First-principles data

Task: estimate the HSE06 with spin-orbit coupling result for Zn<sub>2</sub>Be<sub>8</sub>PoTe<sub>9</sub> (#1).
Answer: calculated band gap 2.20 eV

Q: What does r²SCAN+rVV10 give for MgNiAl<sub>6</sub>V<sub>6</sub>O<sub>24</sub>(AsO<sub>4</sub>)<sub>2</sub> (#146)?
A: The calculated band gap is 0.96 eV.